the AgScTe2 (001) surface (P-42_1m) (4.6 Å thick film) was studied in HISS+SOC (remark: doubtful: it includes the strain energy of another functional's geometry), where its surface formation energy equals 0.17 J/m^2.
A (100)-oriented film of SnTi5 (t ≈ 8 Å, outermost Ti atoms replaced with Nb) was studied in HISS, where its density of electronic states g(E) within roughly 0.2 eV on either side of the Fermi level equals 0.887 states/eV per atom.
Within r2SCAN+rVV10, the SnNi (10-11) surface (P6/mmm) (5.2 Å thick film) is found to have a work function Φ of 4.50 eV.
A neutral Pd self-interstitial in Au2Pd3Sr (P6/mmm) (36 atoms/cell) was studied in r2SCAN meta-GGA, where its maximum host-atom displacement equals 0.494 Å.
Within DFT (PBEsol), AlTi4N2O (Amm2) is found to have a volume of 11.2 Å³/atom.
Within HSE06 hybrid DFT, a neutral Ba self-interstitial in Pt4SrBa8 (P-1) (26-atom supercell, elemental reference states) (remark: doubtful: it includes the strain energy of another functional's geometry) is found to have a formation enthalpy of 1.01 eV.
P substituting for N (site 1 of 3) in Hf6CN5 (R-3) (1 in 20) was studied in r2SCAN+SOC (remark: doubtful: it includes the strain energy of another functional's geometry), where its substitution energy equals 3.25 eV.
the AlInCu2Se4 (100) surface (I-42m) (14.2 Å thick film) was studied in HSE12, where its calculated Eg^dir equals 1.600 eV.
Within WC, BiPd2Sr (Pna2_1) (remark: doubtful: it includes the strain energy of another functional's geometry) is found to have a heat of formation of -0.64 eV/atom.
Within PET-OMat-S (machine-learned potential), Co2Ru5 (R-3m) is found to have a heat of formation of 0.16 eV/atom.
Within PET-MAD-S 1.6 (machine-learned potential), a neutral Sc vacancy (site 1 of 3) in Sc5Au4In (P4/mmm) (40-atom cell, from the pure elements) is found to have a formation enthalpy of 2.30 eV.
Nb4InC2Bi (P-6m2) was studied in BEEF-vdW (remark: doubtful: it includes the strain energy of another functional's geometry), where its heat of formation equals -0.31 eV/atom.
Within HSE06 hybrid DFT, substitutional Hf on the Mo site in A15 Mo3Ge (site fraction 1/24) is found to have a density of electronic states g(E) within roughly 0.4 eV on either side of the Fermi level of 0.393 states/eV per atom.
TiZrTe4 (P2/m) was studied in SCAN+rVV10, where its density of electronic states g(E) within roughly 0.4 eV on either side of the Fermi level equals 0.407 states/eV per atom.
Within DFT (PBEsol), a neutral Se self-interstitial in La3Se2S (P-3m1) (24 atoms/cell) is found to have a density of electronic states g(E) within roughly 0.4 eV on either side of the Fermi level of 0.493 states/eV per atom.
Within vdW-DF-C09, a neutral Se vacancy in Cr2S3Se (P3m1) (24 atoms/cell) (remark: doubtful) is found to have a total magnetization of the cell of 3.997 Bohr magnetons and a largest on-site spin moment of 1.489 Bohr magnetons.
Within PBEsol+DMFT, substitutional Zr on the La site in TiLaPO (P4/nmm) (site fraction 1/8) is found to have a largest screened d-shell local moment in the paramagnetic phase of 0.231 Bohr magnetons and a largest instantaneous d-shell magnetic moment of 1.623 Bohr magnetons.
the PtMg4Si2 (11-20) surface (R-3m) (8.8 Å thick film) was studied in optB88-vdW, where its work function Φ equals 3.70 eV.
Within HSE06 hybrid DFT, substitutional Se on the N site in pyrite-type GeN2 (site fraction 1/16) (remark: doubtful: it includes the strain energy of another functional's geometry) is found to have a substitution energy of 6.77 eV.
A neutral Hf vacancy in Hf4Ru7Si6 (Im-3m) (34-atom cell) was studied in r2SCAN meta-GGA, where its density of electronic states g(E) within roughly 0.4 eV on either side of the Fermi level equals 0.649 states/eV per atom.
Within HSE06 hybrid DFT, the (11-20) surface of Y3Se2 (R-3c) (13.7 Å film) is found to have a calculated energy gap of 0.00 eV.
the Pb2NaRbAs2 (11-20) surface (P3m1) (6.4 Å thick film) was studied in r2SCAN meta-GGA, where its ionization energy equals 3.61 eV.
Within r2SCAN meta-GGA, the SrS3 (100) surface (P-42_1m) (13.3 Å thick film) is found to have an electron affinity (EA) of 3.79 eV.
Within r2SCAN meta-GGA, the Ti6N2O (10-10) surface (P-31m) (17.8 Å thick film) is found to have a density of electronic states g(E) within roughly 0.2 eV on either side of the Fermi level of 0.658 states/eV per atom.
Substitutional W on the Ta site (site 1 of 3) in Ta5Hf2C7 (R-3m) (doped with 20% tungsten) was studied in r2SCAN+rVV10, where its density of electronic states g(E) within roughly 0.4 eV on either side of the Fermi level equals 0.273 states/eV per atom.
Within HISS+SOC, a sheet of ZrSnS3Se (Pmn21) (3 layers) is found to have a calculated Eg^dir of 1.740 eV.
Within DFT (PBEsol), substitutional Co on the Cu site (site 2 of 2) in Zn10Cu2Mg (P-1) (site fraction 1/4) is found to have a density of electronic states g(E) within roughly 0.4 eV on either side of the Fermi level of 0.313 states/eV per atom.
A freestanding sheet of TiHfSe2Te2 (Cm) (2L) was studied in DFT-LDA, where its density of electronic states g(E) within roughly 0.2 eV on either side of the Fermi level equals 0.272 states/eV per atom.
A (100)-oriented film of Pd2YSi2 (film thickness ~8 Å) was studied in r2SCAN meta-GGA (remark: doubtful), where its density of electronic states g(E) within roughly 0.2 eV on either side of the Fermi level equals 0.530 states/eV per atom.
the In4ZnCa5 (110) surface (P4/mmm) (10.7 Å thick film) was studied in BEEF-vdW (remark: doubtful: the cells may differ in a second way, such as a distortion that only some of them made, so their differences needn't come from the stated change), where its density of electronic states g(E) within roughly 0.2 eV on either side of the Fermi level equals 0.590 states/eV per atom.
In substituting for Au in TiAu4 (C2/m) (1 in 24) was studied in WC (remark: doubtful: the average over energy may be far from the value at the Fermi level itself, and can even change the other way), where its density of electronic states g(E) within roughly 0.4 eV on either side of the Fermi level equals 0.789 states/eV per atom.
Within r2SCAN meta-GGA, a neutral La self-interstitial in Al11FeLa (P-1) (26 atoms/cell) is found to have a density of electronic states g(E) within roughly 0.4 eV on either side of the Fermi level of 0.481 states/eV per atom.